| Compound | Symmetry | System | Theory | Remark | Result |
|---|---|---|---|---|---|
| amorphous In-Zn oxide (In:Zn = 2:1) | - | O atom (neighbours Zn at 1.92 Å (which has 4 O), In at 2.04 Å (5 O), In at 2.09 Å (5 O); 3.88 Å from the defect) at an O vacancy holding one H (charge +1; as H on metal; the missing O was bonded to 3 In and 1 Zn; nearest metals Zn at 2.2 Å, In at 2.2 Å, In at 2.3 Å, In at 2.3 Å and Zn at 3.4 Å) | HSE06 on r²SCAN geometries | such values missed their lab check; a learned potential made the glass | C_Q(¹⁷O) 5.77 MHz; EFG asymmetry parameter η 0.57 |
| zinc-blende BP | F-43m | As on B's site, charge +1, 1 unpaired electron, no free-carrier scattering, 1e20 defects/cm³ | r²SCAN + T-matrix and Boltzmann transport | this method missed its lab check on dopants that give free carriers; leaves out scattering by the defect's spin or reorientation | mode-averaged phonon scattering rate at 1.5 THz due solely to defect-induced mass disorder 0.16 ns⁻¹; mode-averaged phonon scattering rate at 2 THz due solely to defect-induced mass disorder 0.58 ns⁻¹; mode-averaged phonon scattering rate at 3 THz due solely to defect-induced mass disorder 4.3 ns⁻¹; mode-averaged phonon scattering rate at 4 THz due solely to defect-induced mass disorder 27 ns⁻¹; mode-averaged phonon scattering rate at 6 THz due solely to defect-induced mass disorder 250 ns⁻¹; mode-averaged phonon scattering rate at 8 THz due solely to defect-induced mass disorder 84 ns⁻¹ |
| aluminum arsenide | - | copper at the aluminum position, defect charge -2, concentration 1e20 cm⁻³, carrier-phonon scattering not included | PBEsol (partly with r²SCAN force constants) + T-matrix and Boltzmann transport | the same calculation in r2SCAN missed its lab check on dopants that give free carriers; the defect's scattering is probably a little low | phonon thermal conductivity at 200 K 52.6 W/(m K); phonon thermal conductivity at 400 K 28.5 W/(m K); phonon thermal conductivity at 600 K 19.5 W/(m K) |
| the gas-phase ion-pair formation e⁻ + AlF(OH)2 → Al(OH)2⁺ + F⁻ + e⁻ | - | - | CCSD(T)//ωB97X-D3(BJ) | not checked against measurements; a structure keeps a stray imaginary mode | thermochemical threshold at 0 K 10.70 eV |
| AlN(0001) with 75% of the surface Al atoms terminated by NH₂ and 25% by NH₃, after replacement of 1.0 NH₂/nm² with Br | - | 1.00 nm² slab cell | r²SCAN+rVV10 | the polar slab has an unscreened field | mean Bader charge of added Br bonded to 1 Al -0.78 e; mean bonded Br-Al interatomic distance, added Br attached to 1 Al 2.450 angstrom |
| gas-phase reaction Ni(dmap)2 + H2O → Ni(OH)(dmap) + Hdmap | - | dmap: 1-dimethylamino-2-propoxo | PBE0-D3(BJ) | not checked against measurements; the saddle lies below the separated products; a ground state's spin is unsure; the products need a change of spin; the barrier from the reactants' complex may be much higher | enthalpy of activation at 298 K (one step, relative to separated reactants) 21.4 kJ/mol; activation entropy at 298 K and 1 bar for a single step, relative to separated reactants -150 J/(mol K) |
| non-crystalline Ga-Zn oxide of metal composition Ga:Zn = 1:5 | - | O atom (bonded to 1 Ga and 3 Zn; 2.72 Å from the defect) at an O vacancy holding one H (charge -1; as H on metal; the missing O was bonded to 2 Ga and 1 Zn; nearest metals Ga at 1.7 Å, Zn at 1.8 Å, Ga at 2.5 Å, Zn at 3.1 Å and Zn at 3.3 Å) | r2SCAN | such values missed their lab check; a learned potential made the glass; metals trap two of the electrons, and in HSE06 such forms are almost never as stable as charge +1; the sign means little, as η is near 1 | C_Q(¹⁷O) -2.38 MHz; EFG asymmetry parameter η 0.92 |
| an isolated pair of neutral Se and Re atoms | - | lowest electronic state found, relative to the separate atoms | scalar-relativistic ωB97M-V | not checked against measurements; lacks spin-orbit coupling, which matters here | interaction potential at an internuclear distance of 1.6 Å 10.05 eV; interaction potential at an internuclear distance of 1.8 Å 1.409 eV; interaction potential at an internuclear distance of 2 Å -1.808 eV; interaction potential at an internuclear distance of 2.2 Å -2.634 eV |
| the gas-phase dissociative ionization e⁻ + SiH2(iPr) → SiH(iPr) + H⁺ + 2 e⁻ | - | - | r²SCAN-D4//ωB97X-D3(BJ) | not checked against measurements | thermochemical threshold at 0 K 16.66 eV |
| the gas-phase protolysis TiF4 + H2O2 → Ti(OOH)F3 + HF | - | - | transition-state theory with Eckart tunneling on ωB97M-V//ωB97X-D3(BJ) | this method missed its lab check on rates | log10 of the high-pressure-limit rate constant (cm³ molecule⁻¹ s⁻¹) at 100 °C -18.1; log10 of the high-pressure-limit rate constant (cm³ molecule⁻¹ s⁻¹) at 200 °C -17.2; log10 of the high-pressure-limit rate constant (cm³ molecule⁻¹ s⁻¹) at 300 °C -16.6; log10 of the high-pressure-limit rate constant (cm³ molecule⁻¹ s⁻¹) at 400 °C -16.2 |
| W-doped antipolar o-HfO₂ (Pbca) with 12.5% W and 6.25% compensating vacancies, both as fractions of the cation sites | - | zero stress, one Hf₂₆W₄O₆₄ special quasirandom structure (SQS) | r²SCAN+rVV10 | - | average volume per cation 32.47 Å^3 |
| H₂O⁺ + YCl₃ + 2e⁻ fragmentation channel of gas-phase YCl₃(OH₂) under electron impact | - | - | CCSD(T)//ωB97X-D3(BJ) | not checked against measurements | thermochemical threshold at 0 K 13.75 eV |
| cubic copper | #225 | F adatom on the (111) surface, unreconstructed vicinal (332), close-packed B-type steps (triangular microfacet), terrace width 11.7 Å, one F per 7.6 Å of step length, F at a step site bound to 2 step-edge Cu | PBEsol | - | height h above the ideal (unrelaxed) step edge 1.27 angstrom; signed horizontal distance from the ideal, unrelaxed step edge (downhill positive) 0.54 angstrom; minimum F-Cu distance 1.94 angstrom |
| dissociative electron attachment to gas-phase HC₃N yielding CHCC⁻ + N | - | parent molecule: cyanoacetylene | ωB97M-V//ωB97X-D3(BJ) | not checked against measurements; a ground state's spin is unsure | thermochemical threshold at 0 K 6.48 eV |
| SiH₃F* ⟶ SiH₂F* + H* at the Si-terminated (011) facet of IrSi (lattice constants b < a < c) | - | - | rev-vdW-DF2 | this method missed its lab check; it probably has a faster way to split; DFT didn't follow the whole path; the saddle is mainly another motion than the bond's breaking | intrinsic activation energy of the surface step, from the adsorbed reactant 0.00 eV; ETS relative to the gas-phase reactant -0.29 eV |
| Pd adatom on a freestanding h-BN monolayer | - | - | HSE06 | such sites, shapes and spins missed their lab check | net magnetic moment from spin at q = +1 1 μ_B; shortest Pd–B bond length, charge state +1 2.28 angstrom; Pd Bader charge, charge state +1 0.57 e; net magnetic moment from spin at q = 0 0.0 μ_B; shortest Pd–N bond length, charge state 0 2.15 angstrom; Pd Bader charge, charge state 0 0.04 e |
| clean (111) facet of Pt | - | reaction MoOCl4 → MoOCl3* + Cl*, in-plane cell area 1.07 nm² | optB88-vdW//r²SCAN+rVV10 | not checked against measurements; its electronic state is in doubt | reaction energy from the separated reactants to the adsorbed products -2.05 eV |
| amorphous multicomponent oxide with In, Ga and Zn cations in a mole ratio of 5:1:6 | - | O atom (bonded to 4 In; 3.37 Å from the defect) at an O vacancy holding one H (charge -1; as H on metal; the missing O was bonded to 1 In, 1 Ga and 1 Zn; nearest metals In at 1.7 Å, In at 2.0 Å, In at 2.3 Å, Zn at 2.3 Å and Zn at 3.7 Å) | r2SCAN | not checked against measurements; a learned potential made the glass; the structure isn't a minimum in HSE06; metals trap two of the electrons, and in HSE06 such forms are almost never as stable as charge +1; without the cell's charged background, about 0.2 eV higher per unit of positive charge; with the core hole its sign may differ | initial-state oxygen 1s core-electron binding energy minus its mean value in the film without defects 0.28 eV; initial-state O 1s core-level shift (CLS) from the same atom's binding energy in the pristine structure 0.02 eV |
| wurtzite-structure GaN containing 8.33 at.% calcium and 8.33 at.% tin relative to total cations | - | zero stress, one Ga₄₀Ca₄Sn₄N₄₈ special quasirandom structure (SQS) | LDA | not checked against measurements | static dielectric constant in the c-plane, strain-clamped 10.57; ε∥(0) for E ∥ c at fixed strain 12.09 |
| an O vacancy near the interface of amorphous SiO2 on amorphous InGaZnO4 (model 2) | - | 6.6 Å into the amorphous InGaZnO4 from interface 1 | HISS | one site in one model; shallow levels aren't counted; a nearby site is lower; a lower state of another sort isn't counted; a lower structure may be missing | most stable defect charge state with the Fermi energy at the amorphous InGaZnO₄ valence-band edge 2 e; equilibrium defect charge in the n-type limit, EF = EC of amorphous InGaZnO₄ 0.00 e |
| 25 cation% Sc-doped layered hexagonal GaN (buckling suppressed, dopants filling complete columns parallel to c) | - | no applied stress or strain, modeled with a Ga₃₆Sc₁₂N₄₈ cell | PBEsol | not checked against measurements | relative energy with respect to the wurtzite phase 257.4 meV per formula unit |
| cadmium telluride | - | hydrogen–arsenic complex (Hᵢ–As_Te), charge 0, C3v symmetry, atom: the defect's H, with 1 As and 1 Cd as neighbours | r2SCAN | - | valence angle ∠(As–H–Cd) 180 degrees |
| F_O in amorphous In-Ga-Zn-O (In:Ga:Zn = 4:2:3) | - | at an O position whose bonds measured 1.89 and 1.92 Å to Ga and 2.29 and 2.30 Å to In before the defect was created | DD-PBE0 | a learned potential made the glass; not checked against measurements; one site in one model | (-1/+1) thermodynamic transition level below the conduction band edge -0.72 eV |
| cubic silver | #225 | (7 7 -1) free surface, unreconstructed (110) vicinal | PBEsol | not checked against measurements | γ_surf 1.17 J/m² |